Relaxed structures from a DFT study of these cases:
- an O vacancy with 2 N in place of 2 O beside it near the interface of amorphous Al2O3 on ZnO(11-20)
- an O vacancy near the interface of amorphous Al2O3 on ZnO(11-20)

They can include metastable forms and reference structures, such as a clean host or a free molecule. Learned potentials proposed many of the starting structures, and made any amorphous part.

A periodic cell (Al50N2O136Zn64, charge +1, net moment 1 μB), relaxed in r2SCAN:
252
Lattice="11.2082 0 0 0 10.4233 0 0 0 24.4161" pbc="T T T"
Zn 7.514 2.69 0.273
O 3.931 7.156 0.535
O 9.679 1.718 0.615
Zn 3.829 5.155 0.632
O 7.56 10.044 0.598
Zn 9.552 10.187 0.601
O 7.541 4.599 0.728
Zn 1.863 2.613 0.811
O 1.869 4.615 0.777
Zn 1.982 7.912 0.781
Zn 7.636 7.928 0.838
O 1.988 9.813 0.807
Zn 3.737 0.062 0.94
O 3.778 2.071 0.861
O 9.469 7.268 0.868
Zn 9.298 5.237 0.954
O 6.722 2.086 2.202
Zn 6.729 0.131 2.302
Zn 10.347 2.529 2.263
O 4.729 4.654 2.305
Zn 6.636 5.216 2.274
Zn 4.824 7.811 2.265
O 4.877 9.801 2.345
O 1.038 1.971 2.414
Zn 4.882 2.688 2.401
O 10.411 4.525 2.39
O 1.129 7.185 2.449
O 6.681 7.211 2.38
Zn 10.482 7.816 2.449
O 10.386 9.769 2.352
Zn 1.032 10.407 2.354
Zn 1.038 5.234 2.482
O 9.473 1.979 3.939
Zn 7.615 2.643 3.854
O 7.588 4.614 3.944
O 3.92 7.223 3.931
O 7.615 9.808 3.907
Zn 9.48 0.003 3.951
O 3.915 1.983 3.965
Zn 2.038 2.588 3.987
O 2.035 4.566 4.017
Zn 3.882 5.247 3.968
Zn 9.462 5.188 4.001
O 9.491 7.167 4.027
Zn 7.627 7.824 3.979
Zn 2.056 7.855 4.03
O 2.041 9.822 3.983
Zn 3.914 10.422 3.962
Zn 6.716 0.013 5.536
O 6.72 1.991 5.522
Zn 10.443 2.598 5.526
Zn 1.097 0.001 5.584
O 1.101 1.977 5.615
Zn 4.853 2.62 5.569
O 4.833 4.599 5.575
O 10.443 4.575 5.6
Zn 1.099 5.208 5.619
Zn 6.703 5.222 5.57
O 1.115 7.185 5.639
O 6.716 7.199 5.622
Zn 4.851 7.823 5.562
Zn 10.451 7.808 5.613
O 4.854 9.798 5.573
O 10.443 9.785 5.559
Zn 7.669 2.599 7.125
Zn 3.918 0.003 7.174
O 3.929 1.982 7.194
O 9.534 1.965 7.173
Zn 2.059 2.6 7.208
O 2.061 4.575 7.22
O 7.657 4.578 7.186
Zn 3.921 5.217 7.198
Zn 9.524 5.201 7.215
O 3.937 7.196 7.212
Zn 2.064 7.817 7.235
Zn 7.67 7.82 7.214
O 2.055 9.791 7.191
O 7.66 9.794 7.157
Zn 9.527 10.411 7.173
O 9.532 7.177 7.253
Zn 10.492 2.601 8.749
O 6.761 1.971 8.779
Zn 4.896 2.615 8.776
O 4.882 4.594 8.816
O 10.475 4.574 8.838
Zn 1.141 5.186 8.833
Zn 6.741 5.222 8.786
Zn 4.895 7.83 8.805
Zn 10.493 7.775 8.848
O 4.873 9.802 8.787
O 10.47 9.753 8.785
Zn 1.116 10.42 8.79
Zn 6.736 10.415 8.765
O 1.149 1.978 8.866
O 1.156 7.166 8.883
O 6.767 7.196 8.882
Zn 7.693 2.647 10.344
Zn 3.917 0.017 10.377
O 9.538 1.94 10.365
O 4.024 2 10.422
Zn 2.155 2.594 10.445
O 2.122 4.58 10.429
O 7.665 4.621 10.422
Zn 3.988 5.218 10.437
Zn 2.157 7.801 10.434
O 7.681 9.736 10.376
O 2.072 9.762 10.363
Zn 9.533 10.381 10.373
Zn 9.57 5.12 10.492
O 9.597 7.118 10.523
O 4.034 7.197 10.47
Zn 7.728 7.766 10.475
Zn 10.658 2.298 11.887
Zn 6.738 10.418 11.94
O 6.802 1.994 12.031
O 10.613 4.325 12.005
O 4.9 9.819 11.977
O 10.483 9.845 12.018
O 1.327 1.851 12.122
Zn 4.872 2.6 12.11
O 4.925 4.632 12.121
Zn 1.219 5.153 12.083
Zn 4.921 7.826 12.126
Zn 10.531 7.801 12.081
Zn 1.22 10.306 12.068
Zn 6.839 5.184 12.158
O 1.246 7.182 12.181
O 6.873 7.226 12.329
N 8.193 4.291 13.188
O 2.599 9.462 13.189
O 9.331 1.506 13.422
O 3.702 1.672 13.385
Al 7.805 2.464 13.449
O 2.428 4.247 13.368
O 3.755 6.852 13.425
O 7.726 9.714 13.475
Al 3.982 5.088 13.63
Al 2.263 7.803 13.554
Al 4.072 10.376 13.563
Al 2.147 2.479 13.73
Al 10.015 4.406 13.723
Al 7.808 7.907 13.697
Al 9.603 9.946 13.692
N 9.664 7.957 13.871
O 0.436 2.955 14.276
O 0.113 5.514 14.301
O 11.062 0.159 14.591
O 5.301 9.932 14.647
O 6.877 1.87 14.819
O 4.902 4.154 14.812
Al 10.407 1.843 14.875
Al 10.927 7.101 14.905
O 1.198 8.099 14.986
Al 6.835 0.051 15.239
O 9.416 3.529 15.16
Al 1.274 4.409 15.297
O 7.453 7.453 15.39
O 2.379 0.331 15.717
O 2.422 2.982 15.706
O 2.748 5.529 15.658
Al 0.97 9.79 15.72
O 8.708 9.936 15.686
Al 6.155 3.117 15.924
Al 3.767 4.082 16.217
O 6.84 4.808 16.224
O 4.944 7.62 16.323
Al 8.871 8.088 16.303
Al 6.31 6.491 16.426
O 10.222 6.927 16.487
O 10.169 1.724 16.633
O 4.609 2.585 16.834
Al 9.934 3.488 16.849
O 0.236 4.459 16.776
Al 3.16 1.422 16.859
Al 3.442 6.688 16.989
O 6.414 10.393 17.002
Al 9.497 0.139 17.214
O 11.103 9.668 17.227
O 7.237 2.694 17.346
O 4.492 5.271 17.462
Al 5.035 9.08 17.584
O 1.718 6.786 17.705
O 3.942 0.019 17.844
Al 7.373 4.53 17.909
Al 0.139 5.936 17.937
O 8.75 8.747 17.916
O 7.13 6.522 18.031
Al 7.002 1.184 18.202
O 9.141 4.396 18.155
O 2.148 1.566 18.438
O 3.871 7.845 18.408
O 8.665 0.752 18.655
O 2.761 4.107 18.925
Al 7.534 8.001 18.945
Al 11.071 8.969 18.889
Al 4.479 4.468 19.066
O 10.676 7.239 19.126
Al 2.348 7.611 19.146
O 6.115 9.065 19.142
Al 2.827 0.091 19.197
Al 1.313 3.01 19.156
O 6.227 4.115 19.233
O 0.347 4.706 19.319
O 1.616 9.201 19.31
O 10.846 2.349 19.361
Al 9.951 3.928 19.75
O 6.272 1.428 19.899
Al 9.669 1.242 20.133
O 10.375 9.919 20.214
O 8.636 2.759 20.341
Al 6.952 3.088 20.521
O 2.154 6.602 20.492
Al 5.713 10.216 20.451
O 8.125 7.648 20.55
Al 2.337 4.778 20.719
Al 9.794 6.914 20.662
O 3.906 10.274 20.658
O 4.188 4.713 20.813
O 1.719 3.03 20.921
O 9.491 5.191 20.938
O 6.871 4.347 21.807
O 11.023 7.607 21.775
O 6.634 9.617 21.843
O 1.376 0.134 22.046
O 10.141 1.155 21.996
Al 10.873 9.899 21.978
Al 5.288 5.053 22.133
Al 1.635 1.937 22.244
O 5.452 6.812 22.173
Al 1.597 7.075 22.156
Al 7.096 7.743 22.156
Al 3.135 10.087 22.346
O 1.839 5.258 22.4
Al 8.64 4.905 22.528
O 2.93 8.246 22.538
O 3.299 1.556 22.729
O 8.468 6.746 22.832
O 8.771 3.269 23.142
Al 10.115 2.246 23.402
Al 4.57 7.901 23.424
O 0.673 2.735 23.537
O 4.624 4.149 23.527
O 10.152 9.193 23.455
O 6.12 1.552 23.638
O 10.303 5.29 23.623
Al 10.213 7.334 23.577
O 4.509 9.788 23.582
Al 6.356 10.142 23.612
Al 4.55 2.373 23.685
Al 0.844 5.077 23.804
O 6.383 8.229 23.832
O 0.866 6.978 23.93

A periodic cell (Al50N2O136Zn64, charge +1, net moment 1 μB), relaxed in r2SCAN:
252
Lattice="11.2082 0 0 0 10.4233 0 0 0 24.4161" pbc="T T T"
Zn 7.507 2.7 0.254
O 3.922 7.163 0.533
O 9.708 1.727 0.589
Zn 3.824 5.162 0.619
O 7.56 10.055 0.586
Zn 9.555 10.202 0.597
O 7.546 4.615 0.702
O 3.776 2.074 0.84
Zn 1.863 2.621 0.791
O 1.865 4.621 0.753
Zn 1.971 7.913 0.772
Zn 7.635 7.939 0.832
O 1.982 9.813 0.813
Zn 3.729 0.067 0.929
O 9.474 7.289 0.868
Zn 9.3 5.258 0.967
O 6.725 2.096 2.182
Zn 10.352 2.537 2.247
Zn 6.729 0.139 2.295
O 4.73 4.66 2.29
Zn 6.636 5.223 2.254
Zn 4.823 7.82 2.258
O 4.875 9.81 2.336
O 1.044 1.981 2.398
Zn 4.879 2.692 2.382
O 10.413 4.533 2.388
O 1.127 7.192 2.448
O 6.681 7.219 2.375
O 10.382 9.783 2.352
Zn 1.03 10.417 2.357
Zn 1.042 5.241 2.464
Zn 10.485 7.831 2.451
Zn 7.613 2.651 3.84
O 9.471 1.988 3.917
O 7.587 4.623 3.929
O 3.924 7.232 3.93
O 7.608 9.817 3.905
Zn 3.914 0.005 3.957
Zn 9.475 0.011 3.954
O 3.917 1.991 3.951
Zn 2.041 2.596 3.975
O 2.038 4.576 4.004
Zn 9.461 5.198 3.995
Zn 3.885 5.255 3.955
O 9.488 7.177 4.023
Zn 7.622 7.832 3.979
Zn 2.058 7.864 4.026
O 2.039 9.832 3.987
Zn 6.713 0.017 5.541
O 6.717 1.997 5.508
Zn 10.443 2.605 5.502
Zn 1.093 0.01 5.588
O 1.103 1.987 5.603
Zn 4.852 2.627 5.558
O 4.835 4.607 5.566
O 10.447 4.582 5.589
Zn 1.103 5.217 5.607
Zn 6.704 5.231 5.557
O 1.118 7.195 5.638
O 6.717 7.208 5.627
Zn 4.851 7.832 5.566
Zn 10.453 7.818 5.605
O 4.848 9.807 5.574
O 10.437 9.795 5.565
O 9.523 1.967 7.135
Zn 7.66 2.602 7.115
Zn 3.912 0.013 7.177
O 3.93 1.994 7.185
Zn 2.062 2.61 7.198
O 2.065 4.587 7.212
O 7.655 4.583 7.178
Zn 3.926 5.225 7.19
Zn 9.523 5.208 7.2
O 3.943 7.204 7.222
O 9.53 7.182 7.24
Zn 2.068 7.825 7.235
Zn 7.666 7.825 7.229
O 2.047 9.801 7.199
O 7.648 9.8 7.168
Zn 9.518 10.413 7.186
Zn 10.498 2.596 8.696
Zn 1.107 0.001 8.801
O 6.748 1.972 8.767
Zn 4.887 2.624 8.776
O 4.884 4.609 8.82
O 10.477 4.569 8.816
Zn 1.137 5.197 8.822
Zn 6.746 5.24 8.772
Zn 4.898 7.838 8.821
Zn 10.495 7.789 8.829
O 4.855 9.808 8.793
O 10.456 9.763 8.805
Zn 6.723 10.411 8.782
O 1.153 1.984 8.854
O 1.162 7.178 8.887
O 6.773 7.208 8.908
O 9.544 1.907 10.29
Zn 7.715 2.609 10.318
Zn 3.905 0.002 10.396
O 4.01 1.99 10.411
Zn 2.147 2.591 10.446
O 2.095 4.58 10.424
O 7.7 4.593 10.397
Zn 3.935 5.259 10.404
Zn 2.164 7.826 10.442
O 2.039 9.786 10.397
O 7.648 9.771 10.416
Zn 9.53 10.346 10.434
Zn 9.595 5.144 10.467
O 9.572 7.124 10.473
O 4.048 7.232 10.504
Zn 7.707 7.798 10.535
Zn 10.673 2.38 11.761
Zn 6.785 0.094 12.007
O 10.594 4.402 12.024
Zn 6.722 5.096 11.98
Zn 10.532 7.72 12.043
O 4.947 9.845 11.983
O 1.296 1.862 12.129
O 6.797 2.239 12.065
Zn 4.822 2.611 12.099
O 4.857 4.638 12.083
Zn 1.222 5.154 12.109
O 10.408 9.749 12.091
Zn 1.127 10.306 12.103
O 1.252 7.177 12.171
Zn 4.984 7.838 12.184
O 6.896 7.119 12.333
O 2.587 9.481 13.173
O 9.428 2.209 13.299
O 2.441 4.226 13.347
O 3.682 1.68 13.376
N 8.161 4.772 13.416
O 3.737 6.874 13.437
Al 7.76 2.742 13.493
Al 2.243 7.824 13.542
O 7.84 10.226 13.541
Al 4.067 10.389 13.534
Al 3.961 5.108 13.614
Al 2.131 2.481 13.738
Al 7.995 6.761 13.747
Al 10.082 4.259 13.783
N 9.612 7.679 13.807
Al 9.484 9.602 13.811
O 0.461 2.93 14.386
O 0.17 5.428 14.377
O 10.89 0.137 14.528
O 5.275 10.007 14.659
Al 10.332 1.846 14.841
O 6.921 1.984 14.841
O 4.922 4.259 14.81
Al 10.935 7.01 14.929
O 1.127 8.124 14.947
Al 6.868 0.092 15.113
O 9.424 3.621 15.314
Al 1.269 4.355 15.416
O 7.462 7.114 15.405
O 2.26 0.389 15.675
O 2.49 2.984 15.726
O 2.721 5.525 15.71
O 8.763 9.605 15.668
Al 0.867 9.82 15.683
Al 6.21 3.074 16.047
Al 3.814 4.118 16.21
O 6.831 4.728 16.323
O 4.951 7.638 16.294
Al 8.779 7.876 16.364
Al 6.189 6.368 16.506
O 10.235 6.835 16.519
O 10.011 1.597 16.572
Al 3.139 1.454 16.794
O 4.641 2.619 16.854
O 0.292 4.324 16.937
O 6.509 10.419 16.927
Al 9.936 3.363 16.981
Al 3.417 6.723 16.978
O 11.093 9.635 17.23
Al 9.421 10.387 17.191
O 7.318 2.667 17.445
O 4.551 5.345 17.453
Al 5.062 9.113 17.498
O 1.706 6.796 17.725
O 3.96 0.047 17.751
O 8.713 8.663 17.93
Al 7.418 4.52 17.98
Al 0.133 5.919 17.982
O 7.102 6.498 18.073
Al 7.043 1.134 18.225
O 9.187 4.444 18.214
O 2.156 1.568 18.387
O 3.871 7.895 18.368
O 8.686 0.661 18.669
O 2.766 4.125 18.83
Al 11.112 8.968 18.894
Al 7.489 7.983 18.973
Al 2.862 0.104 19.133
Al 1.323 3.019 19.066
Al 4.478 4.481 19.056
O 10.675 7.246 19.145
Al 2.372 7.643 19.141
O 6.113 9.11 19.096
O 10.814 2.401 19.203
O 6.218 4.106 19.257
O 1.644 9.23 19.293
O 0.406 4.75 19.45
Al 9.972 3.959 19.797
O 6.297 1.417 19.911
Al 9.702 1.246 20.078
O 10.419 9.932 20.207
O 8.659 2.755 20.33
Al 5.713 10.218 20.446
Al 6.966 3.074 20.533
O 2.17 6.646 20.487
Al 2.234 4.801 20.638
O 8.099 7.652 20.571
O 3.909 10.282 20.621
Al 9.776 6.932 20.673
O 1.711 2.995 20.839
O 4.127 4.731 20.783
O 9.466 5.211 20.965
O 6.846 4.342 21.809
O 11.011 7.615 21.78
O 6.618 9.609 21.84
O 10.186 1.194 21.951
Al 10.887 9.92 21.973
O 1.384 0.142 22.05
Al 5.248 5.053 22.096
Al 1.587 7.078 22.148
Al 1.64 1.952 22.203
O 5.438 6.813 22.17
Al 7.078 7.742 22.172
O 1.769 5.25 22.341
Al 3.136 10.097 22.32
O 2.921 8.255 22.534
Al 8.616 4.918 22.558
O 3.304 1.571 22.693
O 8.453 6.761 22.855
O 8.758 3.261 23.12
Al 10.125 2.265 23.375
Al 4.554 7.908 23.42
O 10.154 9.216 23.445
O 0.682 2.776 23.498
O 4.601 4.158 23.505
O 6.115 1.56 23.623
O 10.283 5.29 23.63
Al 10.215 7.349 23.576
O 4.499 9.801 23.567
Al 6.346 10.149 23.607
Al 4.544 2.382 23.663
Al 0.826 5.052 23.776
O 6.363 8.236 23.84
O 0.864 6.969 23.921

A periodic cell (Al50N2O136Zn64, charge +1, net moment 1 μB), relaxed in r2SCAN:
252
Lattice="11.2082 0 0 0 10.4233 0 0 0 24.4161" pbc="T T T"
Zn 7.536 2.711 0.244
O 3.956 7.178 0.523
O 9.68 1.757 0.591
Zn 3.83 5.176 0.625
O 7.555 10.082 0.575
Zn 9.55 10.225 0.602
O 7.549 4.63 0.682
O 3.793 2.083 0.837
Zn 1.88 2.628 0.801
O 1.874 4.632 0.786
Zn 1.996 7.927 0.788
Zn 7.63 7.973 0.82
O 1.998 9.826 0.816
Zn 3.746 0.077 0.935
O 9.463 7.302 0.85
Zn 9.298 5.275 0.96
O 6.719 2.108 2.167
Zn 6.634 5.231 2.237
Zn 6.722 0.152 2.291
Zn 10.345 2.548 2.254
O 4.728 4.672 2.3
Zn 4.821 7.828 2.274
O 1.033 1.984 2.388
Zn 4.877 2.704 2.394
O 10.403 4.545 2.386
O 1.119 7.206 2.446
O 6.681 7.23 2.352
Zn 10.472 7.84 2.444
O 4.872 9.817 2.352
O 10.374 9.794 2.353
Zn 1.027 10.419 2.356
Zn 1.031 5.255 2.481
Zn 7.595 2.652 3.836
O 3.899 1.994 3.947
O 9.452 1.99 3.913
O 7.567 4.627 3.919
O 3.907 7.235 3.93
O 7.591 9.821 3.906
Zn 3.897 0.008 3.97
Zn 9.459 0.014 3.958
Zn 2.023 2.597 3.968
O 2.022 4.577 4.012
Zn 9.44 5.203 3.994
Zn 3.869 5.256 3.964
O 9.472 7.181 4.012
Zn 7.604 7.836 3.974
Zn 2.041 7.867 4.035
O 2.02 9.834 3.992
Zn 6.687 0.007 5.547
O 6.687 1.988 5.488
Zn 10.407 2.6 5.511
Zn 6.672 5.228 5.543
Zn 1.063 0.001 5.594
O 1.065 1.978 5.573
Zn 4.824 2.619 5.568
O 4.805 4.601 5.577
O 10.412 4.579 5.593
Zn 1.069 5.217 5.605
O 1.084 7.193 5.631
O 6.689 7.205 5.613
Zn 4.822 7.829 5.582
Zn 10.417 7.814 5.612
O 4.819 9.804 5.59
O 10.402 9.792 5.578
O 9.476 1.958 7.137
Zn 7.612 2.587 7.106
O 3.892 1.982 7.186
Zn 2.029 2.604 7.154
O 2.025 4.58 7.206
O 7.609 4.57 7.167
Zn 3.891 5.21 7.206
Zn 9.475 5.199 7.201
O 3.906 7.188 7.224
O 9.485 7.174 7.24
Zn 2.034 7.815 7.233
Zn 7.616 7.813 7.235
O 2.012 9.787 7.204
O 7.604 9.787 7.185
Zn 3.88 10.421 7.204
Zn 9.475 10.403 7.2
O 6.686 1.931 8.734
Zn 10.447 2.578 8.705
Zn 6.674 5.223 8.747
O 1.097 1.958 8.775
Zn 4.829 2.58 8.805
O 4.823 4.569 8.842
O 10.424 4.553 8.82
Zn 1.079 5.204 8.8
Zn 10.437 7.788 8.838
O 4.781 9.792 8.832
O 10.423 9.763 8.823
Zn 1.087 10.399 8.818
Zn 6.655 10.366 8.811
O 1.103 7.178 8.871
O 6.707 7.189 8.902
Zn 4.823 7.823 8.858
O 9.502 1.895 10.315
Zn 2.101 2.597 10.311
Zn 7.654 2.561 10.272
O 7.665 4.55 10.345
O 3.944 1.96 10.449
O 1.991 4.573 10.413
Zn 3.857 5.197 10.44
Zn 9.536 5.163 10.448
Zn 2.088 7.809 10.441
O 7.637 9.751 10.427
Zn 9.497 10.332 10.44
O 9.514 7.132 10.475
O 3.95 7.166 10.503
Zn 7.637 7.783 10.532
O 1.961 9.771 10.451
Zn 3.865 10.37 10.527
Zn 10.517 2.49 11.825
O 1.145 1.858 11.937
Zn 6.624 5.051 11.872
Zn 6.716 0.006 12.033
O 6.794 2.136 12.016
O 4.963 9.742 11.97
O 10.492 4.449 12.093
O 4.815 4.556 12.094
Zn 1.166 5.197 12.131
Zn 10.382 7.652 12.147
Zn 4.813 2.486 12.15
O 1.18 7.206 12.183
Zn 4.879 7.85 12.183
O 10.28 9.656 12.176
Zn 1.054 10.275 12.157
O 6.804 7.068 12.291
O 2.487 4.211 13.185
O 2.536 9.479 13.243
O 9.351 1.746 13.339
Al 2.025 2.538 13.339
N 7.943 4.644 13.325
O 3.536 1.678 13.434
Al 7.809 2.71 13.396
O 3.69 6.84 13.464
Al 2.199 7.803 13.545
Al 3.946 5.073 13.638
Al 7.808 6.651 13.718
O 7.686 10.152 13.674
Al 9.9 4.92 13.763
N 9.614 6.857 13.765
Al 9.489 10.155 13.757
Al 3.578 0.098 14.231
O 11.135 0.325 14.416
O 0.392 5.375 14.442
O 0.723 2.833 14.45
O 6.845 2.13 14.727
Al 10.452 2.009 14.782
O 4.92 4.229 14.856
Al 6.694 0.335 15.043
Al 11.023 6.921 14.994
O 1.089 8.146 14.964
O 5.078 10.229 14.986
O 9.507 3.698 15.055
O 7.349 7.218 15.349
O 9.341 9.328 15.389
Al 1.277 4.202 15.554
O 2.431 0.265 15.698
O 2.746 5.407 15.711
Al 0.831 9.86 15.679
Al 6.263 3.233 15.953
O 2.486 2.959 16.202
Al 8.83 7.833 16.189
Al 3.853 4.04 16.293
O 6.882 4.86 16.29
O 4.793 7.613 16.349
O 9.895 1.638 16.416
Al 6.134 6.444 16.483
O 10.203 6.739 16.524
O 7.325 0.302 16.691
Al 3.214 1.448 16.927
O 4.836 2.561 16.877
Al 9.648 3.39 16.856
O 0.129 4.232 16.925
Al 3.304 6.564 17.012
Al 9.259 10.387 17.008
O 11.102 9.778 17.234
O 7.629 2.893 17.336
O 4.572 5.299 17.466
O 1.593 6.7 17.67
O 8.672 8.676 17.727
Al 4.782 8.836 17.702
O 3.979 10.377 17.835
Al 11.177 5.837 17.948
Al 7.444 4.711 17.991
Al 7.303 1.349 18.149
O 7.027 6.563 18.065
O 9.227 4.617 18.216
O 2.224 1.54 18.5
O 3.745 7.664 18.502
O 8.818 0.663 18.678
O 2.801 4.149 18.897
Al 7.529 8.052 18.88
Al 11.062 9.055 18.85
O 6.098 9.131 18.952
Al 1.345 3.038 19.084
Al 4.512 4.506 19.099
O 10.668 7.305 19.124
Al 2.15 7.532 19.132
Al 2.842 0.06 19.219
O 6.264 4.127 19.218
O 10.873 2.394 19.281
O 1.619 9.193 19.271
O 0.411 4.753 19.422
O 6.369 1.467 19.775
Al 10.009 3.966 19.774
Al 9.766 1.247 20.096
O 10.434 9.924 20.248
O 8.684 2.773 20.284
Al 5.76 10.279 20.337
Al 7.007 3.117 20.512
O 2.121 6.604 20.527
O 8.113 7.709 20.49
O 3.963 10.282 20.63
Al 2.291 4.787 20.706
Al 9.792 6.97 20.671
O 4.184 4.733 20.824
O 1.734 3.027 20.877
O 9.496 5.235 20.939
O 6.886 4.37 21.79
O 11.036 7.632 21.794
O 6.624 9.652 21.759
O 1.426 0.146 22.03
O 10.219 1.201 21.972
Al 10.921 9.921 21.99
Al 5.299 5.07 22.13
Al 7.103 7.778 22.11
Al 1.659 1.958 22.217
O 5.471 6.83 22.155
Al 1.61 7.083 22.183
Al 3.178 10.107 22.328
O 1.848 5.254 22.416
Al 8.666 4.943 22.532
O 2.951 8.264 22.535
O 3.33 1.581 22.694
O 8.498 6.803 22.777
O 8.79 3.286 23.094
Al 10.143 2.28 23.381
Al 4.59 7.923 23.408
O 0.702 2.766 23.522
O 4.646 4.173 23.53
O 10.182 9.237 23.465
O 6.143 1.584 23.584
O 10.302 5.314 23.626
Al 10.23 7.373 23.572
O 4.531 9.814 23.573
Al 6.37 10.178 23.561
Al 4.569 2.396 23.665
Al 0.845 5.077 23.809
O 6.415 8.274 23.776
O 0.878 6.989 23.941
